CoCrMn$_{2}$ (Fm$\bar{3}$m) by r2SCAN meta-GGA (remark: doubtful) -> cell parameter a 5.880 Å